Simulation summary

Interstitial germanium atom at a 30° Shockley partial dislocation in Si [No. 227] (Burgers vector 1/6⟨112⟩, line along ⟨110⟩, glide plane (111), core structure: glide set, with its core atoms paired along the line, one defect per 15.4 Å of line) was studied in r2SCAN (remark: this method missed its lab check), where its binding energy to the dislocation (positive = attractive) at a Fermi level 0.14 eV above the VBM equals 1.41 eV and its binding energy to the dislocation (positive = attractive) at a Fermi level 0.73 eV above the VBM equals 1.81 eV.
Within dielectric-dependent r²SCAN hybrid on r²SCAN geometries, Te on As's site at the Ga core of the perfect 60° dislocation in GaAs [F-43m] (Burgers vector 1/2⟨110⟩, line along ⟨110⟩, glide plane (111), core structure: glide set, with a 5/7 ring and a single period, one defect per 16.0 Å of line) (remark: the same calculation in r2SCAN missed its lab check in Si; includes the potential of a charged line, which depends on the cell) is found to have a defect–dislocation binding energy for q = +1, positive for attraction of 0.34 eV.
Substitutional Ga on the Si site at the Si core of a Lomer dislocation in SiC [No. 216] (Burgers vector 1/2⟨110⟩, line along ⟨110⟩, glide plane (001), core structure: 5/7 ring, one defect per 12.3 Å of line) was studied in dielectric-dependent r²SCAN hybrid on r²SCAN geometries (remark: the same calculation in r2SCAN missed its lab check in Si; the crystal between the cell's cores is strongly sheared), where its defect–dislocation binding energy for q = -1, positive for attraction equals 0.77 eV.